DFT results

ZnGaInO₄, PKA on the O sublattice, layered Ga/Zn-ordered phase, axes b < a < c, first shell 2 Ga and 2 Zn, N = 182, 0 K, initial velocity along [0.39 -1 -0.17], 62° from the nearest neighbour bond, O atom 4.2 Å along the track at 0.5 Å impact parameter, one trajectory, recoil energy 14.3 eV
functional: r2SCAN molecular dynamics
remark: may be off, as a trajectory didn't conserve energy well
d_min(In–In) reached in the cell: 3.18 angstrom
minimum In–O distance reached in the cell: 1.95 angstrom
minimum In–Zn distance reached in the cell: 3.28 angstrom
d_min(O–O) reached in the cell: 1.33 angstrom
minimum O–Zn distance reached in the cell: 1.64 angstrom
d_min(Zn–Zn) reached in the cell: 2.68 angstrom